Q: What does DFT-PBE give for Ni₃Ge₅As₆ (I4̄3m, No. 217)?
A: The energy of formation is 0.04 eV per atom.

Q: What does DFT (LDA) give for CaMn2Pb2 (I4/mmm) (spins ferromagnetic) (remark: doubtful: it includes the strain energy of another functional's geometry)?
A: The energy of formation is 0.37 eV per atom.